DFT results

| compound | symmetry | system | method | remark | result |
|---|---|---|---|---|---|
| Al1 Au2 Ga3 Mn2 Rh4 Ti4 | Fmm2 | - | HSE06 | - | computed band gap 0.00 eV |
| Au1 Cu1 Si2 Sr1 | I-4m2 | - | HSE06 | doubtful: it includes the strain energy of another functional's geometry | ΔEf -0.41 eV per atom |
| LaYGa2Al2 | P-3m1 | - | PBEsol | - | electronic DOS in a window of about ±0.4 eV centered on the Fermi energy 0.629 states/eV per atom |
| Ag6 Cs1 Rb1 S3 Te1 | Cm | - | PBEsol | - | longitudinal wave speed cL in a polycrystal 2.106 km s⁻¹; S-wave velocity of the polycrystalline material 1.167 km s⁻¹; elastic Debye temperature θD 123.7 K |
| S2 Se1 Te1 W2 | P3m1 | As_Te center (site 2 of 2), 1 in 6 | rVV10 | - | ΔE_sub 0.09 eV |
| C2 Ga1 V3 | P63/mmc | Ge_Ga center, 1 in 8 | r2SCAN+SOC | - | ΔE_sub 0.31 eV |
| Co3 In1 O8 Tl1 | Cm | - | r2SCAN+rVV10 | - | cell volume per atom 10.6 Å³/atom |
| Ni2 Ti2 Zn3 | R-3m | Pt_Ni center, 1 in 8 | optPBE-vdW | - | electronic DOS in a window of about ±0.4 eV centered on the Fermi energy 0.531 states/eV per atom |